Simulation summary

| crystal | system | functional | remark | result |
|---|---|---|---|---|
| clean Ru(0001) | NH3 adsorbed on a full inhibitor layer of acetylacetone (enol) (bound by Hacac → C5H7O2* + ½ H2; 2.5 per nm²), supercell area of 1.57 nm² | transition-state theory on r2SCAN+rVV10 | this method missed its lab check on layers' densities and losses | Arrhenius E_des for intact molecular desorption at 250 °C 0.70 eV; log10 of the frequency factor for molecular desorption in s⁻¹ at 250 °C 17.2; log10(k_des/s⁻¹) for molecular desorption at 150 °C 8.8; log10(k_des/s⁻¹) for molecular desorption at 250 °C 10.4; log10(k_des/s⁻¹) for molecular desorption at 350 °C 11.5; log10(k_des/s⁻¹) for molecular desorption at 450 °C 12.3 |
| amorphous Si₃N₄ with surface densities of 4.3 NH₂ and 4.3 NH per nm² | HfI4 adsorbed on a full inhibitor layer of butanal (bound by butanal → C4H8O*; 0.9 per nm²), supercell area of 1.16 nm² | transition-state theory on rev-vdW-DF2//r2SCAN+rVV10 | not checked against measurements; one patch of a glass that a learned potential made; the slab has a lower form; with estimated vibrations | Arrhenius E_des for intact molecular desorption at 250 °C 1.50 eV; log10(k_des/s⁻¹) for molecular desorption at 150 °C 1.5; log10(k_des/s⁻¹) for molecular desorption at 250 °C 4.9; log10(k_des/s⁻¹) for molecular desorption at 350 °C 7.2 |
| methylated amorphous SiO₂ as a model for SiOCH, with 2.8 Si–CH₃ nm⁻² and 1.4 OH nm⁻² | (tert-butylimido)tris(dimethylamido)tantalum adsorbed, supercell area of 1.45 nm² | transition-state theory on ωB97M-V//r2SCAN+rVV10 | not checked against measurements; one patch of a glass that a learned potential made; the slab may have a lower form | Arrhenius E_des for intact molecular desorption at 250 °C 1.09 eV; log10(k_des/s⁻¹) for molecular desorption at 150 °C 9.0; log10(k_des/s⁻¹) for molecular desorption at 250 °C 11.5 |
| bare TiN(100) surface | MoCl5 adsorbed on a full inhibitor layer of hexanethiol (bound by HexSH → C6H13S* + ½ H2; 5.6 per nm²), supercell area of 1.78 nm² | transition-state theory on rev-vdW-DF2//r2SCAN+rVV10 | not checked against measurements; the adsorbed precursor is ionized, so this holds only at about one per cell; with estimated vibrations | Arrhenius E_des for intact molecular desorption at 400 °C 0.54 eV; log10(k_des/s⁻¹) for molecular desorption at 250 °C 11.7; log10(k_des/s⁻¹) for molecular desorption at 400 °C 12.8 |